First-principles data

With r²SCAN, we obtain for Hf2InC MAX phase (P63/mmc) (r2SCAN structure) a product of bulk resistivity and electron mean free path for current along a, with constant mean free path of 15.2 ×10⁻¹⁶ Ω m², a (ρ₀λ)_c, constant mean free path of 64.3 ×10⁻¹⁶ Ω m² and a constant-mean-free-path ρλ (harmonic mean over the three principal axes) of 20.4 ×10⁻¹⁶ Ω m².
With r²SCAN, we obtain for SrPd2Ge2 (I4/mmm) (r2SCAN structure) a product of bulk resistivity and electron mean free path for current along a, with constant mean free path of 10.8 ×10⁻¹⁶ Ω m², a (ρ₀λ)_c, constant mean free path of 12.3 ×10⁻¹⁶ Ω m² and a constant-mean-free-path ρλ (harmonic mean over the three principal axes) of 11.3 ×10⁻¹⁶ Ω m².